Simulation summary

α-cristobalite SiO2(101) with 4.9 single silanols per nm², reaction O-Co(C5H5)* + MeOH → O-Co(OMe)* + CpH (co-reactant's ligand exchange; following O-H* + CoCp2 → O-Co(C5H5)* + CpH; the grafted Co is bonded to one O and one OH of the surface), 1.63 nm² cell by ωB97M-V//r²SCAN+rVV10 (remark: not checked against measurements; its electronic state is in doubt; the reference surface isn't in its lowest form; the reference surface relaxed to a lower form) => reactant adsorption energy (negative if bound) -0.66 eV
2×1-reconstructed Ge(001), otherwise Cl-terminated, reaction BCl3(g) → BCl2* + Cl* (dissociative adsorption) at the two atoms of one dimer (bare Ge and bare Ge), 2.56 nm² cell by HSE06-D3(BJ)//r²SCAN+rVV10 with a ωB97M-V cluster correction (remark: not checked against measurements) => reactant adsorption energy (negative if bound) -0.65 eV, reaction energy ΔE, separated reactants → product -1.26 eV
Si(100)-(2×1) with a monolayer of hydrogen (one H on every dimerized Si), reaction Si-H* + La(iPrCp)3 → Si-La(iPrCp)2* + iPrCpH (ligand exchange on a hydrogen-ended surface), 1.18 nm² cell by RPBE//r²SCAN+rVV10 (remark: not checked against measurements) => E_ads before reaction (negative = bound) 0.46 eV, ΔE from infinitely separated reactants to infinitely separated products 1.00 eV, reaction energy at the best site found, after byproduct desorption and relative to the separated reactants 1.35 eV, ΔE (separated reactants → adsorbed products, before desorption) 2.07 eV, ΔE_des (gaseous product) -1.06 eV
fluorinated α-Al2O3(0001), with 15.3 F per nm², ligand transfer F* + AlCl(CH3)2 → CH3* + AlFCl(CH3), which hands CH3 to a top Al atom (originally bonded to 3 O and 3 F; already with 2 CH3 in place of as many F), 1.37 nm² cell by ωB97M-V//r²SCAN+rVV10 (remark: not checked against measurements) => reactant adsorption energy before reaction (negative means binding) -0.50 eV
amorphous Si₃N₄ slab bearing 4.3 NH₂ and 4.3 NH per square nanometer of surface, etch step (*N)2(*NH)Si(NH2) + HF(g) → (*N)(*NH)SiF(NH2) + *NH (HF breaking the Si-N back bond (to *N), with a neighbouring group of the surface as the proton's relay), at the Si that starts bonded to N at 1.71, N at 1.71, N at 1.81 and N at 1.85 Å, whose 1.85 Å bond breaks, 1.16 nm² cell by r²SCAN+rVV10 (remark: not checked against measurements; a proton is already shared or passed in the adsorbed state; one patch of a glass that a learned potential made; one site of one small amorphous model; the surface is metastable, as it has a lower form) => E_ads of the reactant (negative if bound) -0.93 eV